{"compound": "dication [Ga(C2H3O3)(H2O)4]²⁺ in water", "system": "octahedral, singlet, ligand bound by 1 alcohol OH and 1 carboxyl O, protonated at coordinated alcohol O; ligand, in any protonation state: glycolate", "method": "B3LYP-D4/C-PCM with no outer waters", "length of the bond between Ga and the carboxyl O of the ligand [Å]": 1.920, "bond length from Ga to the ligand's alcohol OH [Å]": 2.019, "shortest gallium–water bond length [Å]": 1.986, "length of the longest gallium–water bond [Å]": 2.028}